At the a mean-field microkinetic model on rev-vdW-DF2 (worse than guessing on published processes) level, thermal ALD of NiSi2 on Si-terminated NiSi2(111) from Ni(dmap)2, then SiCl4, then H2 (doses: 10 Pa for 2 s then 100 Pa for 10 s then 100 Pa for 10 s, with 5 s purges, dmap: 1-dimethylamino-2-propoxide) (remark: this model missed its lab check; growth from the precursor alone may be false; the model has no sink for the precursor's carbon, so any that stays limits growth; some by-products' volatility is assumed; saturation is unsure, as dense layers rebuild the surface; no growth of NiSi2, with solid SiO2 favoured; that may be false, as this functional puts deposition too far uphill; not yet steady) shows a net Ni gain per ALD cycle at a substrate temperature of 200 °C of 0.00 atoms/nm², a net Si gain per ALD cycle at a substrate temperature of 200 °C of 0.011 atoms/nm², a net Ni gain per ALD cycle at a substrate temperature of 300 °C of 0.00 atoms/nm² and a net Si gain per ALD cycle at a substrate temperature of 300 °C of 0.017 atoms/nm².
According to scalar-relativistic LDA, the Si + Kr system (two neutral atoms in free space) (lowest electronic state found, spin-unrestricted) (remark: unlike r2SCAN's) has a N_α − N_β at R = 0.6 Å of 2 and a N_α − N_β at R = 0.7 Å of 2.
According to rev-vdW-DF2//r²SCAN+rVV10, the reaction Ga (adatom) + Al (top layer) → Ga (top layer) + Al (adatom) (incorporation of an adatom) on AlN(10-10) clean surface (1.23 nm² cell) (remark: not checked against measurements) has an incorporation energy E_inc, negative for favourable incorporation of 1.53 eV.
According to rev-vdW-DF2, graphene-supported Co_2 cluster (lowest form found, unreacted with the surface) (remark: the same calculation in r2SCAN+rVV10 missed its lab check) has an energy released per atom when isolated adatoms aggregate into the cluster (positive if exothermic) of 0.89 eV, a single-atom removal energy, referenced to an isolated adatom on the surface of 1.77 eV, an E_f/atom, referenced to the bulk metal of 3.13 eV and a mean adsorption energy per atom relative to free atoms (positive = exothermic) of 2.04 eV.
At the HSE06 hybrid DFT level, Ca-Ta co-doped wurtzite GaN with 33.3% Ca and 16.7% Ta on the cation sites (stress-free, one quasi-random Ga24Ca16Ta8N48 cell) (remark: not checked against measurements) shows a static dielectric constant in the c-plane, strain-clamped of 11.97 and a static dielectric constant parallel to c at constant strain, ε_∥^S of 16.42.
According to r2SCAN meta-GGA, the Cl-substituted Σ5 (210)[001] STGB (Ni site) of CsCl-type NiAl (2.73 solute atoms per nm²) (remark: the solute changed the boundary's structure) has a shortest Cl-Al contact of 2.27 angstrom, a shortest Cl-Ni contact of 2.76 angstrom, a net atomic charge of the Cl solute from Bader analysis of -1.10 e and an additional expansion perpendicular to the boundary plane vs. the clean boundary of 0.38 angstrom.
At the harmonic transition-state theory on r²SCAN+rVV10//rev-vdW-DF2 level, the elementary step cyclo[CH2CH2CH2CH2CH2]* → cyclo[CH2CH2CH2CH2CH]* + H* on the Rh(111) surface (remark: the same calculation in rev-vdW-DF2 missed its lab check on barriers; the slab's lower magnetic state isn't used) shows a 200 °C forward rate constant, log10(k/s⁻¹) of 7.4, a 300 °C forward rate constant, log10(k/s⁻¹) of 8.3, a 400 °C forward rate constant, log10(k/s⁻¹) of 9.0, a base-10 logarithm of the per-site reverse rate constant in s⁻¹ at 300 °C and unit coverages of 6.6 and a log₁₀ of the surface reaction probability per collision from the gas phase at 300 °C of -0.7.
At the r2SCAN meta-GGA level, H at an interstitial site adjacent to S at the N position (H_i–S_N) in hexagonal GaN (charge 0) shows a Q_Ga (Bader, single atom at r = 0.4 Å from the defect centre) of 1.55 e, a mean Bader charge per atom for 3 N atoms lying 2.0 Å from the defect center of -1.61 e, a mean Bader charge per atom for 3 Ga atoms lying 3.1 Å from the defect center of 1.62 e, a mean Bader charge per atom for 3 Ga atoms lying 3.5 Å from the defect center of 1.55 e, a mean Bader charge per atom for 3 N atoms lying 3.7 Å from the defect center of -1.60 e and a Q_Ga (Bader, single atom at r = 4.4 Å from the defect centre) of 1.62 e.